Simulation summary

At the r²SCAN+rVV10 level, RbNa2Ag3Sb2(0001) (No. 166) shows an electron affinity (EA) from the exchange-correlation functional used for the slab of 1.96 eV and an ionization potential (same functional as the slab calculation) of 2.71 eV.

According to r²SCAN+rVV10, double perovskite LiBa2ReO6(1 1 1) has an electron affinity (EA) from the exchange-correlation functional used for the slab of 2.56 eV and an ionization potential (same functional as the slab calculation) of 4.85 eV.

According to DFT-r2SCAN, Th2N2Te(0 0 1) (No. 139) has an electron affinity (EA) from the exchange-correlation functional used for the slab of 3.92 eV and an ionization potential (same functional as the slab calculation) of 5.97 eV.

According to DFT-r2SCAN, the (010) surface of TlNbO4 (P2/c) has an electron affinity (EA) from the exchange-correlation functional used for the slab of 4.47 eV and an ionization potential (same functional as the slab calculation) of 7.09 eV.

At the r²SCAN+rVV10 level, YBi3O4Cl4(0 1 0) (No. 25) shows an electron affinity (EA) from the exchange-correlation functional used for the slab of 2.94 eV and an ionization potential (same functional as the slab calculation) of 6.14 eV.